Calculated properties

We ran GGA-PBEsol on trigonal In₃PAsSb (P3m1) and found that its elastic stiffness coefficient c44 is 21.84 GPa, its Poisson's ratio (Hill) is 0.299, its Vickers hardness (empirical model) is 3.692 GPa, its longitudinal wave velocity of the polycrystalline aggregate is 3.973 km s⁻¹, its polycrystalline transverse sound velocity is 2.126 km s⁻¹ and its θD from elastic constants is 229.4 K.

When tetragonal ScIr₃Al₂ (P4/mmm) is calculated with PET-MAD-S 1.6 (machine-learned potential), the elastic stiffness coefficient c44 is 115.2 GPa, the Poisson's ratio (Hill) is 0.275, the longitudinal wave velocity of the polycrystalline aggregate is 5.141 km s⁻¹, the polycrystalline transverse sound velocity is 2.863 km s⁻¹ and the θD from elastic constants is 388.9 K.

When rhombohedral In₆AlAs₆Sb (R3m) is calculated with r²SCAN, the elastic stiffness coefficient c44 is 25.09 GPa, the Poisson's ratio (Hill) is 0.286, the Vickers hardness (empirical model) is 4.266 GPa, the longitudinal wave velocity of the polycrystalline aggregate is 4.200 km s⁻¹, the polycrystalline transverse sound velocity is 2.299 km s⁻¹ and the θD from elastic constants is 249.7 K.

When TaAgCo2 (P4/mmm) is calculated with PET-OMat-S (machine-learned potential), the elastic stiffness coefficient c44 is 77.30 GPa, the Poisson's ratio (Hill) is 0.332, the longitudinal wave velocity of the polycrystalline aggregate is 4.517 km s⁻¹, the polycrystalline transverse sound velocity is 2.266 km s⁻¹ and the θD from elastic constants is 313.0 K.

We ran GGA-PBEsol on Sr2LaRuO6 (R-3) (remark: not the ground state) and found that its elastic stiffness coefficient c44 is 37.48 GPa, its largest normal-mode wavenumber at the simulation cell's Brillouin-zone center is 713.3 cm-1, its largest local magnetic moment (spin contribution) is 1.685 Bohr magnetons, its Poisson's ratio (Hill) is 0.353, its longitudinal wave velocity of the polycrystalline aggregate is 5.573 km s⁻¹ and its polycrystalline transverse sound velocity is 2.657 km s⁻¹.

When NaLi2MoF6 (R-3) is calculated with GGA-PBEsol, the elastic stiffness coefficient c44 is 22.57 GPa, the largest local magnetic moment (spin contribution) is 1.917 Bohr magnetons, the Poisson's ratio (Hill) is 0.314, the longitudinal wave velocity of the polycrystalline aggregate is 5.025 km s⁻¹, the polycrystalline transverse sound velocity is 2.616 km s⁻¹ and the θD from elastic constants is 380.2 K.

We ran PET-OMAD-S (machine-learned potential) on kesterite Ag₂ZnSiS₄ and found that its elastic stiffness coefficient c44 is 24.73 GPa, its Poisson's ratio (Hill) is 0.367, its longitudinal wave velocity of the polycrystalline aggregate is 4.670 km s⁻¹, its polycrystalline transverse sound velocity is 2.139 km s⁻¹ and its θD from elastic constants is 263.7 K.

When tetragonal Pb₃SnSeTe₃ (P4/mmm) is calculated with optB88-vdW, the elastic stiffness coefficient c44 is 14.96 GPa, the Poisson's ratio (Hill) is 0.239, the longitudinal wave velocity of the polycrystalline aggregate is 3.192 km s⁻¹, the polycrystalline transverse sound velocity is 1.868 km s⁻¹ and the θD from elastic constants is 189.1 K.

When rhombohedral Ga₇P₄Sb₃ (R3m) is calculated with PET-OMAD-S (machine-learned potential), the elastic stiffness coefficient c44 is 29.95 GPa, the Poisson's ratio (Hill) is 0.275, the Vickers hardness (empirical model) is 5.069 GPa, the longitudinal wave velocity of the polycrystalline aggregate is 4.681 km s⁻¹, the polycrystalline transverse sound velocity is 2.607 km s⁻¹ and the θD from elastic constants is 301.9 K.

When InAlSe3 (R3c) is calculated with PET-OMAD-S (machine-learned potential), the elastic stiffness coefficient c44 is 22.60 GPa, the Poisson's ratio (Hill) is 0.326, the longitudinal wave velocity of the polycrystalline aggregate is 4.372 km s⁻¹, the polycrystalline transverse sound velocity is 2.222 km s⁻¹ and the θD from elastic constants is 262.0 K.

When hexagonal TiVWN₃ (P6̄) is calculated with MACE-MPA-0 (machine-learned potential), the elastic stiffness coefficient c44 is 137.7 GPa, the Poisson's ratio (Hill) is 0.297, the longitudinal wave velocity of the polycrystalline aggregate is 8.035 km s⁻¹, the polycrystalline transverse sound velocity is 4.319 km s⁻¹ and the θD from elastic constants is 678.3 K.

We ran MACE-MPA-0 (machine-learned potential) on trigonal BaSn₂Te₃ (P3̄m1) and found that its elastic stiffness coefficient c44 is 28.55 GPa, its Poisson's ratio (Hill) is 0.269, its longitudinal wave velocity of the polycrystalline aggregate is 3.188 km s⁻¹, its polycrystalline transverse sound velocity is 1.793 km s⁻¹ and its θD from elastic constants is 179.0 K.

We ran PET-MAD-S 1.6 (machine-learned potential) on CaCAs2 (R-3m) and found that its elastic stiffness coefficient c44 is 2.38 GPa and its Poisson's ratio (Hill) is 0.426.

We ran GGA-PBEsol on rhombohedral In₃Ga₂P₄Sb (R3m) and found that its elastic stiffness coefficient c44 is 25.81 GPa, its Poisson's ratio (Hill) is 0.285, its Vickers hardness (empirical model) is 4.813 GPa, its longitudinal wave velocity of the polycrystalline aggregate is 4.669 km s⁻¹, its polycrystalline transverse sound velocity is 2.558 km s⁻¹ and its θD from elastic constants is 290.9 K.

We ran SevenNet-0 (machine-learned potential) on tetragonal ScZnGa₅ (P4/mmm) and found that its elastic stiffness coefficient c44 is 4.58 GPa, its Poisson's ratio (Hill) is 0.460, its longitudinal wave velocity of the polycrystalline aggregate is 3.294 km s⁻¹, its polycrystalline transverse sound velocity is 0.897 km s⁻¹ and its θD from elastic constants is 115.8 K.

We ran GGA-PBEsol on rhombohedral Al₄BAs₃Sb₂ (R3m) and found that its elastic stiffness coefficient c44 is 29.45 GPa, its Poisson's ratio (Hill) is 0.294, its Vickers hardness (empirical model) is 4.763 GPa, its longitudinal wave velocity of the polycrystalline aggregate is 5.099 km s⁻¹, its polycrystalline transverse sound velocity is 2.756 km s⁻¹ and its θD from elastic constants is 319.8 K.

We ran PET-OMat-S (machine-learned potential) on tetragonal Hf₃NbCN₃ (I4mm) and found that its elastic stiffness coefficient c44 is 119.4 GPa, its Poisson's ratio (Hill) is 0.253, its longitudinal wave velocity of the polycrystalline aggregate is 6.084 km s⁻¹, its polycrystalline transverse sound velocity is 3.501 km s⁻¹ and its θD from elastic constants is 509.4 K.

When tetragonal CrAu₂Pd (P4/mmm) is calculated with MACE-MPA-0 (machine-learned potential), the elastic stiffness coefficient c44 is 71.02 GPa, the Poisson's ratio (Hill) is 0.349, the longitudinal wave velocity of the polycrystalline aggregate is 3.849 km s⁻¹, the polycrystalline transverse sound velocity is 1.855 km s⁻¹ and the θD from elastic constants is 242.9 K.

We ran PET-OMAD-S (machine-learned potential) on CaRhSn3 (I4mm) and found that its elastic stiffness coefficient c44 is 4.54 GPa, its Poisson's ratio (Hill) is 0.448, its longitudinal wave velocity of the polycrystalline aggregate is 3.401 km s⁻¹, its polycrystalline transverse sound velocity is 1.045 km s⁻¹ and its θD from elastic constants is 122.2 K.

We ran MACE-MPA-0 (machine-learned potential) on AlSbO4 (I-4) and found that its elastic stiffness coefficient c44 is 10.67 GPa, its Poisson's ratio (Hill) is 0.220, its longitudinal wave velocity of the polycrystalline aggregate is 3.329 km s⁻¹, its polycrystalline transverse sound velocity is 1.995 km s⁻¹ and its θD from elastic constants is 244.2 K.

When trigonal Ti₃Mo₂Ge₃C₈ (P3m1) is calculated with PET-OMAD-S (machine-learned potential), the elastic stiffness coefficient c44 is 42.62 GPa, the Poisson's ratio (Hill) is 0.339, the longitudinal wave velocity of the polycrystalline aggregate is 6.974 km s⁻¹, the polycrystalline transverse sound velocity is 3.445 km s⁻¹ and the θD from elastic constants is 495.7 K.

When ScCd2 (P6/mmm) is calculated with PET-MAD-S 1.6 (machine-learned potential), the elastic stiffness coefficient c44 is 25.28 GPa, the Poisson's ratio (Hill) is 0.279, the longitudinal wave velocity of the polycrystalline aggregate is 3.988 km s⁻¹, the polycrystalline transverse sound velocity is 2.208 km s⁻¹ and the θD from elastic constants is 263.9 K.

We ran GGA-PBEsol on rhombohedral CsLi₂LaI₆ (R3) and found that its elastic stiffness coefficient c44 is 3.73 GPa, its largest normal-mode wavenumber at the simulation cell's Brillouin-zone center is 218.1 cm-1, its Poisson's ratio (Hill) is 0.331, its longitudinal wave velocity of the polycrystalline aggregate is 2.064 km s⁻¹, its polycrystalline transverse sound velocity is 1.038 km s⁻¹ and its θD from elastic constants is 102.7 K.

We ran PET-OMat-S+D3(BJ) (machine-learned potential) on rhombohedral In₂PbBr₆ (R3) and found that its elastic stiffness coefficient c44 is 5.24 GPa and its Poisson's ratio (Hill) is 0.267.